Simulation summary

compound & symmetry & case & theory & remark & result & experimental value \\
\hline
NbCaBa$_2$Se$_6$ & C2/m, No. 12 & - & MACE-MPA-0 (machine-learned potential) & doubtful: it relaxed to a cell whose proportions differ from the given one's by over 8%; without LO-TO splitting & highest Γ-point phonon frequency 211 cm⁻¹ & - \\
Mo3Ir & Pm-3n & - & LDA & - & theoretical VBM–CBM gap 0.00 eV & band gap 0 eV (a metal, no gap) \\
PdBa$_2$ & I4/mmm, No. 139 & - & HSE06 & - & G$_H$ 5.54 GPa; polycrystalline Young's modulus (Hill) 15.03 GPa; elastic constant C$_{11}$ 43.65 GPa; elastic constant C$_{12}$ 6.94 GPa; elastic constant C$_{13}$ 7.12 GPa; elastic constant C$_{33}$ 30.81 GPa & - \\
TiSiC$_2$ & P6$_3$mc, No. 186 & -4.5% (10$\bar{1}$0) biaxial strain & PBEsol+DMFT & - & largest persistent d-electron local moment in the paramagnet 0.000 μB; instantaneous d-shell moment (maximum over sites) 1.466 μB & - \\